{"formula": "C2H4 adsorbed on hydroxylated β-Ga2O3(010) with 5.8 terminal OH and 5.8 bridging OH per nm²", "case": "adsorbed as the whole molecule, 0.73 per square nanometre", "xc": "r2SCAN+rVV10", "shortest nonbonded distance from H of the adsorbed species to Ga of the substrate surface [Å]": 2.66, "largest C-H bond length change, adsorbed minus free molecule [Å]": 0.004, "maximum change in C–C bond length upon adsorption [Å]": 0.003}